Calculated properties

cubic NaGdFeH6 in F-43m, cubic
functional: DFT (r2SCAN)
mean Bader atomic volume of sodium: 7.9 Å³
mean Bader atomic volume of gadolinium: 16.3 Å³
mean Bader atomic volume of iron: 10.8 Å³
mean Bader atomic volume of hydrogen: 7.5 Å³

monoclinic NaYI4 in P2/m, monoclinic
functional: r²SCAN+rVV10
formation energy: -1.56 eV/atom

tetragonal Zn3GaAl12 in P4/mmm, tetragonal
functional: DFT (r2SCAN)
formation energy: 0.04 eV/atom

hexagonal LaCu3Zn2 in P6/mmm, hexagonal
functional: DFT (r2SCAN)
plasma frequency: 5.00 eV
√⟨v_F²⟩: 5.46 ×10⁵ m/s
product of electrical resistivity ρ and carrier mean free path λ: 11.3 ×10⁻¹⁶ Ω m²
ħω_p,min: 3.88 eV
maximum Drude plasma frequency: 6.69 eV
resistivity scaling figure of merit ρλ for the best axis: 7.01 ×10⁻¹⁶ Ω m²

orthorhombic Rb3Mn2Br4Cl3 in Immm, orthorhombic
functional: r²SCAN+U+rVV10
formation energy: -1.80 eV/atom

monoclinic Sn3As4 in C2/m, monoclinic
functional: r²SCAN+rVV10
N(EF) with SOC: 0.31 per eV per atom

C18H10N2O in P-1
functional: r²SCAN+rVV10
occupation n_2p per N atom: 3.5
normalized first moment of the occupied N 2p projected density of states about the VBM: -3.54 eV

Ta2NbFe3 in P4/mmm
functional: DFT (r2SCAN)
400–700 nm absorption cross section per volume of a sphere in water in the small-particle limit: 11 μm²/μm³
700–1350 nm absorption cross section per volume of a sphere in water in the small-particle limit: 4.6 μm²/μm³